First-principles data

| compound | space group | theory | calculated smallest direct gap [eV] |
|---|---|---|---|
| TlLa2NaS4 | P2/m | vdW-DF-cx | 2.017 |